Simulation summary

| Compound | Space group | Functional | Solar absorptance of an opaque sample [%] | Visible light transmittance of a 10 nm film [%] | Hyperbolic window width [eV] | Mean imaginary part of the interband dielectric function from 800 to 2500 nm |
|---|---|---|---|---|---|---|
| orthorhombic Sr3Zn2Ge3 | Cmcm | r2SCAN | 50 | 19 | 0.00 | 12 |
| InAsTe3 | P21/m | r2SCAN+rVV10 | 47 | 15 | 0.00 | 9.6 |
| hexagonal ordered CaCuSb0.5P0.5 | P-6m2 | r2SCAN | 58 | 20 | 0.00 | 0.36 |
| trigonal La2ScP3 | P-3m1 | r2SCAN | 63 | 41 | 0.00 | 9.5 |
| orthorhombic Ca2ZnSb2 | Ibam | r2SCAN+rVV10 | 62 | 32 | 0.00 | 0.88 |